PBEsol ΔSCF on r²SCAN+rVV10 geometries run on bare amorphous HfO2, C atom (in C2H5O; bonded to 3 H and C) of reacted EtOH (split into C2H5O (on Hf) and H (on O)), coverage 0.84 per nm² (remark: its lab check passed, but had no case like this; one small patch, and a learned potential made the glass; other products may be lower) finished: C 1s core-level binding energy (CLBE, from the surface's pre-adsorption vacuum level, aligned to one measured peak) = 290.19 eV
harmonic transition-state theory on optB88-vdW//rev-vdW-DF2 run on RuCl₂(CO)₃* + H* → RuCl(CO)₃* + HCl* step on the (0001) surface of Ru (remark: the same calculation in rev-vdW-DF2 missed its lab check on barriers; the path's real top is probably higher; only an estimate, as no saddle converged) finished: lg(kf/s⁻¹) at 200 °C, site-normalised, unit coverages = -5.0, lg(kf/s⁻¹) at 300 °C, site-normalised, unit coverages = -1.8, lg(kf/s⁻¹) at 400 °C, site-normalised, unit coverages = 0.4
r²SCAN+rVV10//rev-vdW-DF2 run on surface reaction H₂O₂(ads) + Cl(ads) → OOH(ads) + HCl(ads) on Ir(111) bearing 7.8 preadsorbed Cl per nm², supercell area of 1.03 nm² (remark: the same calculation in rev-vdW-DF2 missed its lab check on clean surfaces' barriers; the layer rearranges into a higher form than its reference, and a lower one may exist; the barrier may be too high, as the path starts above the reactants' lowest state; the saddle has no imaginary mode on a rigid slab; the search may have missed a lower arrangement of the layer; the saddle is mainly another motion than the bond's breaking; a reactant or product has no intact minimum) finished: reaction barrier referenced to the separately adsorbed reactants = 1.30 eV
a mean-field microkinetic model on RPBE//rev-vdW-DF2 (worse than guessing on published processes) run on thermal TiSi₂ ALD on Si-terminated C49-TiSi₂(021) (a < c < b) using TiF₄/SiH₂Cl₂ cycles, doses: 10 Pa for 2 s then 100 Pa for 10 s, with 5 s purges (remark: this model missed its lab check; some by-products' volatility is assumed; saturation is unsure, as dense layers rebuild the surface; no growth of TiSi2; that may be false, as this functional puts deposition too far uphill) finished: net Si gain per ALD cycle at a substrate temperature of 400 °C = 0.00 atoms/nm², net Ti gain per ALD cycle at a substrate temperature of 400 °C = 0.00 atoms/nm²
r²SCAN run on cubic AlAs (F4̄3m, No. 216), Al vacancy at the As core of the 30° Shockley partial, Burgers vector 1/6⟨112⟩, line along ⟨110⟩, glide plane (111), core structure: glide set, with its core atoms paired along the line, one defect per 16.1 Å of line (remark: this method missed its lab check in Si) finished: defect–dislocation interaction energy at defect charge q = 0, with attraction counted as positive = 1.12 eV
r²SCAN run on CaF2 (Fm-3m), Au on Ca's site finished: Bader charge on Au for defect charge state q = +3 = 2.17 e, Bader charge on Au for defect charge state q = 0 = 1.23 e, Bader charge on Au for defect charge state q = -1 = 0.69 e, Bader charge on Au for defect charge state q = -3 = -0.68 e
GGA-PBEsol run on bare GaAs(110), band of the rock of CH3 bonded to Si (mixed with the antisymmetric Si-C stretch of CH3 bonded to Si; the 2nd highest in wavenumber of 3 such; 2 modes per cell) at the reacting site after the step SiMe3(NMe2) → SiMe3* + NMe2*, 1.4 nm² cell (remark: not checked against measurements; the product may have lower forms) finished: IR intensity per cell from the dynamic dipole normal to the surface = 0.9 km/mol
r²SCAN with semicore states run on amorphous InZnO_x (In/Zn = 1/2), Zn atom (bonded to 4 O at 1.87 to 2.13 Å), undefected host, quenched structure no. 6 (remark: such values missed their lab check; a learned potential made the glass) finished: ⁶⁷Zn quadrupole coupling constant (C_Q) = -26.9 MHz
HSE run on MgO, Co_Mg, charge +2, spin 1/2, about D3d symmetry, nucleus: Co with 6 O at 1.92 Å, part of the defect and with the most spin (remark: transition-metal guests' couplings missed their lab check; the orbital term is left out, and may be large) finished: cobalt-59 hyperfine interaction tensor eigenvalue closest to zero = 177 MHz, ⁵⁹Co principal hyperfine coupling constant (second largest in magnitude) = -238 MHz, largest-magnitude principal value of the ⁵⁹Co hyperfine tensor = -238 MHz, ⁵⁹Co isotropic HFC constant (core-electron contribution) = -312 MHz
r²SCAN run on an extra C atom in amorphous Ta50Si20N30, in one cell, at the most stable site, with nearby atoms Ta 2.06, Ta 2.09, Ta 2.23, Ta 2.31, Ta 2.36, Ta 2.44 Å away (remark: a most stable site has a host atom moved to another place, and a lower one may have been missed; a learned potential made the glass) finished: lowest of the three normal-mode frequencies of carbon in a rigid host = 416 cm⁻¹, C vibrational frequency (host atoms fixed, middle of three modes) = 498 cm⁻¹, vibration frequency of the stiffest of the three carbon modes in a static host = 823 cm⁻¹
optB88-vdW//rev-vdW-DF2 run on Hf(NH₂)Cl* → Hf(HCl)(NH)* on Hf/N-terminated HfN(100) (remark: this method puts whole depositions too far uphill) finished: ΔE_rxn (species adsorbed separately) = 3.36 eV
rev-vdW-DF2 run on Al(C₂H₅)₃ on Al/Ir-terminated IrAl(110) in the presence of preadsorbed C₂H₅ (3.9 × 10¹⁴ cm⁻²), supercell area of 1.02 nm² (remark: an adsorbed state may be short-lived; it may split as it lands) finished: shortest interfacial Al–Ir bond, adsorbate Al to surface Ir = 2.70 angstrom, largest Al-C bond length inside the adsorbate = 2.05 angstrom, max. C-C bond length (adsorbate) = 1.54 angstrom, C-H bond length of the adsorbed species = 1.16 angstrom
rev-vdW-DF2 run on pristine (110) surface of rutile SnO₂, ordered monolayer of the thiol C11H24S (R-SH → RS* + H*, R = undecyl, H* on a surface anion), coverage 3.11 molecules nm⁻², 2 per surface cell (remark: sensitive to the slab's thickness) finished: number of gauche defects in the tails = 0 per cell, average number of bonds to the surface = 1 per molecule, bond length ⟨r(S_mol–Sn_surf)⟩ = 2.51 angstrom
DD-PBE0 on HSE06 geometries run on cubic BN (F4̄3m, No. 216), Si_B-Mg_B pair, charge +1, spin 1/2, about Cs symmetry, nucleus: N with 4 B at 1.56 to 1.57 Å, 2.31 Å from the atom with the most spin, mean of 2 alike finished: ¹⁴N isotropic hyperfine coupling constant = 5.56 MHz, axial part b of the ¹⁴N hyperfine interaction (A∥ = a_iso + 2b) = 4.91 MHz, ¹⁴N NQCC = 0.61 MHz, net spin within the atom's Voronoi cell = 0.076 electrons
r²SCAN ΔSCF on r²SCAN+rVV10 geometries run on clean Cu(111), Ge atom (in GeH3; bonded to 3 H, and to 3 Cu of the surface) of the adsorbed product of the step GeH4 → GeH3* + H*, areal coverage of 1.14 per square nanometer (remark: its lab check passed, but had no case like this; a 3p hole stands in for the 3d one; the product may have lower forms) finished: EB(Ge 3d5/2) (EF = 0, calibrated to one experimental line) = 29.31 eV
r²SCAN on HSE06 geometries run on Si, Liᵢ-Au_Si pair, charge 0, spin 1, about C3v symmetry, nucleus: Au with 4 Si at 2.36 to 2.45 Å and 1 Li at 2.48 Å, part of the defect and with the most spin (remark: transition-metal guests' couplings missed their lab check; the ground state is unsure; the orbital term is left out, and may be large) finished: A_iso(¹⁹⁷Au) = -30.6 MHz, dipolar part T of the ¹⁹⁷Au hyperfine coupling (A∥ = a_iso + 2T) = -7.91 MHz